Calculations on HfGeSe3 in Pnma with r²SCAN+rVV10 yield a K_0 of 26 GPa.

With r2SCAN meta-GGA, we obtain for SrNi4Cu8 in I4/mmm a K_0 of 129 GPa.

With r2SCAN meta-GGA, we obtain for CdS2O7 in P21/c a K_0 of 21 GPa.

Calculations on CaIrSn in Pnma with r²SCAN+rVV10 yield a K_0 of 102 GPa.